Si2H6* + I* -> SiH3SiH2* + HI* step on the Si-terminated Mo3Si(110) slab by r2SCAN+rVV10//rev-vdW-DF2 (remark: not checked against measurements; an adsorbate has partly split) => reaction energy (each species adsorbed separately) 0.57 eV
Si(100)-(2×1), with one NH2 and one H on each dimer, and every NH2 on the same side of the row, recoil ejection of SiH from the surface, kick along the outward normal to the group SiH as a whole, which has 3 Si-Si bonds to the surface and whose Si lies 2.28 Å below the highest atom, 1.18 nm² cell at 0 K by r2SCAN+rVV10 on r2SCAN geometries (remark: the same calculation in r2SCAN missed its lab check on differences between elements' cohesive energies) => frozen-atom removal energy (to take neutral SiH far away with every atom frozen) 7.21 eV
Rh5Si3 (space group Pbam, orthorhombic), r2SCAN structure, axes c < a < b by HSE06 + Boltzmann transport with a constant mean free path (remark: the same calculation in r2SCAN missed its lab check) => apparent carrier density from the size of the mean Hall coefficient at 295 K 4.25 ×10²² cm⁻³, Hall mobility at 295 K per nm of mean free path 0.766 cm²/(V s)
chlorinated monoclinic HfO2(-111), with 9.2 Cl per nm², reaction Hf(NMe2)4* → Hf vacancy + Hf(NMe2)4(g) at a top Hf atom (originally bonded to 4 O and 3 Cl), 1.31 nm² cell by rev-vdW-DF2//r2SCAN+rVV10 (remark: not checked against measurements; a state may be metastable; includes the strain of a crowded layer; may include a rearrangement of the surface) => desorption energy of the etch product 0.81 eV
I2 adsorbate on the Si termination of hexagonal MoSi2(10-11) by detailed balance with unit sticking on RPBE//rev-vdW-DF2 (remark: the same calculation in rev-vdW-DF2 missed its lab check on binding energies; some starts fell apart, so it may be short-lived) => log10 of the desorption rate constant in s⁻¹ (200 °C) 12.5, log10 of the desorption rate constant in s⁻¹ (300 °C) 13.0, log10 of the desorption rate constant in s⁻¹ (400 °C) 13.3
gas-phase dissociative electron attachment e⁻ + SeH(OiPr) → SeH + OiPr⁻ by ωB97M-V//ωB97X-D3(BJ) (remark: not checked against measurements) => thermochemical threshold energy at 0 K 0.43 eV
As dangling bond (backed by one Al, one Ga and one In) near the interface of Al2O3 on As-terminated In0.5Ga0.5As(001), 0.8 Å into the In0.5Ga0.5As from interface 2, the lower As-terminated (001) face of In0.5Ga0.5As against Al2O3 by TASK (remark: one site in one model; a metastable level in HSE06; the defect moves or rebonds away from this site; the carrier is trapped on other atoms nearby; the same calculation in HSE06 failed its lab check on Si and SiC) => transition level above valence band of In0.5Ga0.5As (+1/0) 0.35 eV
clean Mo(110) surface, surface Mo atom (bonded to 10 Mo, and to Cl of the adsorbate; level with the adsorbate-free surface's top heavy atom; one of 7 alike) beside the adsorbed product of the step TiCl3* → TiCl2* + Cl* (earlier: TiCl4 dissociates at its bond to Cl), coverage 0.89 per nm² by r2SCAN+rVV10 (remark: the product may have lower forms) => shortest bond length Mo-Mo 2.59 Å, longest bond length Mo-Mo 3.18 Å, bond length Mo-Cl (to the adsorbate) 2.57 Å
gaseous Hf(OiPr)4, name: tetraisopropoxohafnium by ωB97M-V//ωB97X-D3(BJ) (remark: the ion is at best metastable) => Hf 5d share of the extra electron's orbital in the relaxed anion 52 %, Hf 6s share of the extra electron's orbital in the relaxed anion 35 %, share of the extra electron's orbital in the relaxed anion that lies outside the free atoms' occupied shells 7 %, root-mean-square radius of the extra electron's orbital in the relaxed anion 1.9 Å
amorphous InGaZnO4 with a low mass density of 4.75 g cm⁻³, O atom (bonded to 1 Ga and 3 Zn at 1.84 to 2.16 Å), defect-free, quenched sample 1 by r2SCAN with semicore states (remark: such values missed their lab check; a learned potential made the glass) => quadrupole coupling C_Q of ¹⁷O 3.24 MHz
an isolated pair of neutral Ar and Tl atoms, lowest electronic state found, head-on collision, by centre-of-mass energy by scalar-relativistic CCSD(T) (remark: not checked against measurements) => distance of closest approach (at 300 eV) 0.873 Å, distance of closest approach (at 1000 eV) 0.630 Å
SiCl4 adsorbate on a bare β-Si3N4(10-10) slab, coverage 0.76 per nm², reacted: split into SiCl2 (on N) and 2 × Cl (on Si), 2 Si-Cl bonds opened by RPBE-D3//r2SCAN+rVV10 (remark: not checked against measurements; other products may be lower) => reactive adsorption energy from the gas (negative if exothermic) -6.06 eV